Task: estimate the rev-vdW-DF2 result for the dissociation of adsorbed W(C6H6)2 into adsorbed W(C6H6) and C6H6 on the Si-terminated (112) surface of tetragonal WSi2 (remark: this method missed its lab check; the path may rise further; the barrier may be far too high, as the path may not begin at the reactant's lowest pose; only an estimate, as no saddle converged).
Answer: activation barrier from the adsorbed reactant 2.15 eV and energy of the transition state relative to the gas-phase reactant 0.86 eV